crystal; symmetry; case; method; remark; result; measured
CaAg2Si2; I4/mmm; -2.4% (100) biaxial strain; HSE06; -; "density of states within about 0.2 eV of the Fermi energy 0.237 states/eV per atom; strain-induced change in total energy 12.88 meV per atom; mean biaxial stress (tension positive) -4.646 GPa"; -
FePt2Ni; P4/mmm; shear strain of +2.25% between the [110] and [001] directions; r2SCAN; -; "density of states within about 0.2 eV of the Fermi energy 0.574 states/eV per atom; avg. Fermi velocity v_F 4.407 10⁵ m/s; spin polarization near the Fermi level -52.94 %; largest local spin magnetic moment μ_spin 3.496 μ_B; strain-induced change in total energy 2.686 meV per atom; stress in shear 2.814 GPa"; -
yttrium disilicide (YSi2); Cmcm; -; PBEsol; -; density of states within about 0.2 eV of the Fermi energy 0.451 states/eV per atom; -
Ba2ZnMg; Imm2; on the lattice of Ba2ZnAl; PBEsol; doubtful; density of states within about 0.2 eV of the Fermi energy 0.992 states/eV per atom; -
VFeCoAg; Pmmm; -; r2SCAN; doubtful: it relaxed to a cell whose proportions differ from the given one's by over 8%; "density of states within about 0.2 eV of the Fermi energy 0.645 states/eV per atom; avg. Fermi velocity v_F 3.606 10⁵ m/s; spin polarization near the Fermi level -13.16 %; G_VRH 59.01 GPa; VRH-averaged elastic modulus E 150.8 GPa; largest local spin magnetic moment μ_spin 2.824 μ_B"; -
Co2AgCu; P4mm; -; HSE06; -; "density of states within about 0.2 eV of the Fermi energy 0.267 states/eV per atom; spin polarization near the Fermi level -22.41 %; largest local spin magnetic moment μ_spin 2.161 μ_B"; -
Ce2GeCl2; P-3m1; 2 GPa; r2SCAN+D3(BJ); -; "density of states within about 0.2 eV of the Fermi energy 3.418 states/eV per atom; spin polarization near the Fermi level 93.61 %; largest local spin magnetic moment μ_spin 0.780 μ_B"; -
ZrVCu2Ge4; P4mm; -; r2SCAN; -; "density of states within about 0.2 eV of the Fermi energy 0.243 states/eV per atom; G_VRH 83.24 GPa; VRH-averaged elastic modulus E 206.7 GPa; c11 234.3 GPa; c12 87.99 GPa; c13 89.46 GPa"; -
VMo2S4Te2; P3m1; -; HLE17; -; "density of states within about 0.2 eV of the Fermi energy 0.248 states/eV per atom; spin polarization near the Fermi level 32.73 %; largest local spin magnetic moment μ_spin 1.618 μ_B"; -
L12 Ni3Fe; Pm-3m; -; MN12-SX; -; "density of states within about 0.2 eV of the Fermi energy 0.284 states/eV per atom; spin polarization near the Fermi level -37.82 %; largest local spin magnetic moment μ_spin 3.391 μ_B"; ordered moment 2.97 μB (Cu3Au type (L1_2), for Fe, 298 K, neutron diffraction and magnetization)
HfZrSnSe6; P3m1; 1.5 GPa; optB88-vdW; -; density of states within about 0.2 eV of the Fermi energy 0.414 states/eV per atom; -
Ba2Pd6GaAs; R-3m; [0001] axis strained uniaxially by -0.5%; PBEsol; doubtful: the average over energy may be far from the value at the Fermi level itself, and can even change the other way; density of states within about 0.2 eV of the Fermi energy 0.319 states/eV per atom; -
Cu7Sn; Fm-3m; -; r2SCAN; -; "density of states within about 0.2 eV of the Fermi energy 0.280 states/eV per atom; G_VRH 42.65 GPa; VRH-averaged elastic modulus E 116.3 GPa; c11 168.0 GPa; c12 129.8 GPa; c44 72.39 GPa"; -
RbKHgSb; P63mc; -; HSE06; -; density of states within about 0.2 eV of the Fermi energy 0.431 states/eV per atom; -
BiNi2GaO6; R3; -3.6% biaxial strain in the (11-20) plane; LDA; -; "density of states within about 0.2 eV of the Fermi energy 0.298 states/eV per atom; spin polarization near the Fermi level -61.17 %; largest local spin magnetic moment μ_spin 1.279 μ_B"; -
In6Te2S; C2/m; -; LDA; -; density of states within about 0.2 eV of the Fermi energy 0.305 states/eV per atom; -